Calculated properties

Calculations on a Zn atom (bonded to 4 O; 3.26 Å from the defect) at interstitial H (charge -1; as a hydroxyl; nearest metals In at 2.6 Å, Zn at 2.6 Å, In at 2.6 Å, In at 2.6 Å and Zn at 2.7 Å) in amorphous In-Ga-Zn oxide (In:Ga:Zn = 2:1:1) with HSE06 on r²SCAN geometries (remark: such values missed their lab check; a learned potential made the glass; it may ionize in a larger cell; metals trap two of the electrons, and in HSE06 such forms are almost never as stable as charge +1) yield a ⁶⁷Zn quadrupolar coupling constant C_Q of -23.8 MHz. With PBEsol + Boltzmann transport with a constant mean free path, we obtain for SnPt5P (space group P4/mmm) (structure optimized with r2SCAN) (remark: the same calculation in r2SCAN missed its lab check; the lattice has imaginary phonons at 295 K in one or more functionals; a component's sign depends on the scattering that is assumed) a weak-field ordinary Hall coefficient at 295 K with the magnetic field along the a axis of -1.88 ×10⁻¹⁰ m³/C, a normal Hall coefficient at 295 K in a weak magnetic field parallel to c (negative for n-type conduction) of -4.27 ×10⁻¹⁰ m³/C and an ordinary RH at 295 K (low-field limit, directional average, negative if electron-like) of -2.67 ×10⁻¹⁰ m³/C. With scalar-relativistic r²SCAN, we obtain for a free pair of neutral strontium and tin atoms (lowest state found, repulsive part of V(R), classical collision of moving Sr with stationary Sn, lab-frame projectile energy) (remark: not checked against measurements) a nuclear contribution to the stopping cross section at 174 eV of 458 eV Å², a nuclear contribution to the stopping cross section at 521 eV of 843 eV Å², a nuclear contribution to the stopping cross section at 1738 eV of 1560 eV Å² and a nuclear contribution to the stopping cross section at 5214 eV of 2460 eV Å². Calculations on a Si dangling bond (backed by three Si) with added Cl near the interface of nitrided SiO2 on Si(001) (z = 1.4 Å into Si, with z = 0 at interface 1) with HISS (remark: one site in one model; the site was built around H, so may be tight; a lower structure may be missing; not checked against measurements) yield a passivation reaction energy referenced to molecular Cl2 (EF at Si mid-gap, negative = exothermic) of -2.60 eV and a ΔE_rxn for passivation (HCl in, 1/2 H2 out, EF at Si midgap, neg. = exothermic) of -1.58 eV. Calculations on gaseous PdF4⁺ (doublet, in loosely held pieces, cation of: palladium tetrafluoride) with B2GP-PLYP-D3(BJ)//ωB97X-D3(BJ) (remark: a ground state's spin is unsure) yield a relative electronic energy of the quartet state (doublet = 0) of 0.80 eV. With r²SCAN-D4/SMD//B3LYP-D4, we obtain for the aqueous cleavage of the Si-H bond of Si(OSiH3)(SiH3)2-H (a cluster model of silicon's native oxide) by F⁻ (3 extra explicit H2O, [etchant] = 1 M, associative pathway) (remark: this method missed its lab check) a free energy of the pre-reaction complex with respect to the isolated reactants at 25 °C of 20.8 kJ/mol, a free energy of the adduct intermediate relative to the isolated reactants at 25 °C of 26.8 kJ/mol, a free energy of the second transition state (Si–H bond breaking and hydrogen transfer) with respect to the isolated reactants at 25 °C of 70.0 kJ/mol and a Gibbs free energy change from the separated reactants to the product complex at 25 °C of -47.8 kJ/mol. Calculations on fluorine incorporated in place of oxygen in an amorphous oxide of In, Ga and Zn in the atomic ratio 1:1:2 (charge -1, as a fluoride ion, with two electrons trapped near it, with F bonded to Zn at 2.05 Å, In at 2.10 Å, Zn at 2.43 Å, Zn at 2.47 Å) with r2SCAN (remark: a learned potential made the glass; in a larger cell the conduction band may take its electrons) yield a maximum harmonic wavenumber ν̃_max of the defect atoms, host held fixed of 433 cm⁻¹ and a Bader charge of that F of -0.81 e. Calculations on a free pair of neutral yttrium and tungsten atoms (collision treated classically, repulsive wall only, lowest state found, as a function of relative translational energy) with scalar-relativistic r²SCAN (remark: not checked against measurements) yield a transport cross section at 100 eV of 4.89 Å², a transport cross section at 300 eV of 3.23 Å², a transport cross section at 1000 eV of 1.86 Å² and a transport cross section at 3000 eV of 1.03 Å². With r²SCAN+rVV10, we obtain for GaN in the flat-layer P6_3/mmc-type hexagonal structure (planarity imposed), 33.3% of cation sites occupied by In (film constrained in plane to the (0001) net of the wurtzite phase, equibiaxial strain -1%, alloy modeled by one Ga32In16N48 SQS) a Bader charge of Ga (average) of 1.66 e, a Bader charge of In (average) of 1.62 e and a Bader charge of N (average) of -1.65 e. With r2SCAN, we obtain for off-center H on Ru's site in RuAl (space group Pm-3m) (remark: not checked against measurements) a formation energy relative to the most stable H site in the extreme Ru-rich limit, where a native defect has zero formation energy of 1.46 eV, a formation energy relative to the most stable H site in the extreme Al-rich limit, where a native defect has zero formation energy of 0.51 eV and a formation energy above that of the most favorable H site, for chemical potentials at the middle of their allowed range of 0.99 eV. With r2SCAN, we obtain for a Ga atom (neighbours O at 1.81, 1.83 and 1.92 Å; H at 1.58 Å; nearest metal Zn at 2.78 Å; 1.58 Å from the defect) at an O vacancy holding two H (charge +2; as one H on metal and a hydroxyl; the missing O was bonded to 1 In, 2 Ga and 1 Zn; nearest metals Ga at 1.7 Å, Ga at 2.2 Å, In at 2.4 Å, Zn at 2.5 Å and Zn at 3.6 Å) in amorphous In-Ga-Zn oxide (In:Ga:Zn = 1:2:1) (remark: not checked against measurements; a learned potential made the glass; without the cell's charged background, about 0.2 eV higher per unit of positive charge; with the core hole its sign may differ) an initial-state Ga 1s core-level binding energy shift relative to the Ga average in the defect-free film of 0.02 eV and an initial-state ΔBE(Ga 1s) vs. the same atom without the defect of 0.09 eV. Calculations on the conversion of acac* and O* into CH3C(O)CHC(CH2)O* and OH* over Cu(111) (acac: acetylacetonate) with optB88-vdW//rev-vdW-DF2 (remark: not checked against measurements) yield a ΔE_rxn (species adsorbed separately) of -0.01 eV. With RPBE//rev-vdW-DF2, we obtain for MoCl on Mo(110) with 6.2 preadsorbed I atoms per nm² (supercell area of 1.12 nm²) (remark: the same calculation in rev-vdW-DF2 missed its lab check on clean surfaces) a reaction energy of formation from solid molybdenum, gaseous HCl and gaseous H2 of 0.33 eV and a change in adsorption energy relative to the clean surface (positive = weaker binding) of 0.78 eV. With ωB97M-V/SMD//B3LYP-D4, we obtain for the intermediate in the aqueous cleavage of the P-O bond of PO(OH)2-OPO(OH)2 (a cluster model of phosphosilicate glass) by acid hydrolysis with H3O⁺ (3 further explicit waters, etchant at 1 mol/L, associative path; at this point: adduct) a P-O Wiberg bond order (bond to the leaving group) of 0.59, a net atomic charge of the phosphorus centre from intrinsic atomic orbitals of 2.25 e and a leaving O atom charge (IAO) of -0.96 e. Calculations on SiI3OC(CH3)(CHC(CH3)(O)) adsorbed on Ni/Si-terminated NiSi(111) with RPBE//rev-vdW-DF2 (remark: the same calculation in rev-vdW-DF2 missed its lab check; a lower, chelated state may have been missed) yield an energy of adsorption (negative = exothermic) of -0.25 eV and an E_form relative to CH4, H2O, SiH4, HI and H2 gases of 4.18 eV. Calculations on an O atom (bonded to 3 Ga; 2.47 Å from the defect) at an O vacancy (charge 0; the missing O was bonded to 3 Ga; nearest metals Ga at 1.6 Å, Ga at 1.6 Å, Ga at 3.0 Å, Ga at 3.1 Å and Ga at 3.8 Å) in amorphous form of Ga2O3 with HSE06 on r²SCAN geometries (remark: such values missed their lab check; a learned potential made the glass; the sign means little, as η is near 1) yield a C_Q (e²qQ/h) of ¹⁷O of 5.33 MHz. With r2SCAN, we obtain for an O atom (bonded to 1 In and 3 Zn at 1.88 to 2.25 Å) in indium zinc oxide (amorphous, 1 In per 1 Zn) (defect-free, melt-quenched sample 4) (remark: such values missed their lab check; a learned potential made the glass) a C_Q (e²qQ/h) of ¹⁷O of -2.03 MHz and an EFG tensor asymmetry of 0.50. Calculations on an isolated pair of neutral Ar and Zn atoms (lowest electronic state found, relative to the separate atoms) with scalar-relativistic PBE0 (remark: not checked against measurements) yield an interaction energy at a separation of 0.2 Å of 10129.6 eV, an interaction energy at a separation of 0.25 Å of 6261.0 eV, an interaction energy at a separation of 0.3 Å of 4028.9 eV, an interaction energy at a separation of 0.35 Å of 2716.9 eV, an interaction energy at a separation of 0.4 Å of 1917.9 eV and an interaction energy at a separation of 0.45 Å of 1404.7 eV. Calculations on the etch step *Hf + *OH + HF(g) → *Hf-F + H2O(g) (HF turning OH into H2O) on aminated monoclinic HfO2(001) with 3.8 nm⁻² of bridging NH2 and 3.8 nm⁻² of bridging OH (1.06 nm² supercell) with RPBE//r²SCAN+rVV10 (remark: not checked against measurements; the surface is metastable, as it has a lower form) yield a binding energy of the reactant on the surface before reaction (negative if bound) of -0.07 eV. With rev-vdW-DF2 on r²SCAN+rVV10 geometries, we obtain for one He atom in amorphous ZrO2 network (one amorphous cell, at its Zr4O4 ring bottleneck, nearest atom 1.54 Å from the center in the gas-free matrix, minimum penetrant–matrix distance He–O 1.93 Å) (remark: not checked against measurements; a learned potential made the glass; bonds of the glass change) an activation energy of permeability (peak of the lowest-barrier path across the glass, gas-phase reference) of 2.35 eV and a diffusion energy barrier ΔE_diff (top of the easiest pathway through the glass, with the lowest-energy site as zero) of 2.12 eV. With PBE0-D3(BJ)//ωB97X-D3(BJ), we obtain for gaseous NiO (name: nickel monoxide) (remark: the singlet is spin-contaminated, so the true gap is probably about twice this) an E(singlet) − E(triplet) of 0.44 eV. With HSE06-D3(BJ)//r²SCAN+rVV10 with a CCSD(T) cluster correction, we obtain for the etch step (*Si)SiBr3 → *SiBr + SiBr2(g) (SiBr2 leaving; once the site has reacted with 2 HBr) on Si(100)-(2×1), with one H on each dimer atom (1.18 nm² cell) (remark: r2SCAN+rVV10 missed its lab check on barriers; the saddle may be that of another motion) an activation energy of 1.41 eV and an overall barrier height (greatest energy of any state above any preceding one, desorption steps included) of 1.81 eV. With rev-vdW-DF2//r²SCAN+rVV10, we obtain for the reaction O-[C2H6ClSi]* + MoCl5 → O-MoCl4* + [C2H6ClSi]Cl at a full inhibitor layer of dichlorodimethylsilane (bound by SiMe2Cl2 + H* → SiC2H6Cl* + HCl; 2.8 per nm²) on amorphous SiO2 film surface with an areal OH density of 4.1/nm² (surface cell area 1.45 nm²) (remark: not checked against measurements; an unconfirmed saddle; one patch of a glass that a learned potential made; the slab has a lower form) a TS energy relative to separated reactants of 2.05 eV and an Ea from the adsorbed state of 2.51 eV. With r2SCAN, we obtain for a Zn atom (bonded to 4 O; 3.40 Å from the defect) at an O vacancy (charge 0; the missing O was bonded to 2 Ga and 1 Zn; nearest metals Ga at 1.6 Å, Ga at 1.6 Å, Zn at 2.9 Å, Zn at 3.4 Å and Zn at 3.4 Å) in gallium zinc oxide (amorphous, 1 Ga per 2 Zn) (remark: such values missed their lab check; a learned potential made the glass; includes a lasting rearrangement of the glass) a ⁶⁷Zn quadrupolar coupling constant C_Q of -40.0 MHz and an EFG tensor asymmetry of 0.15.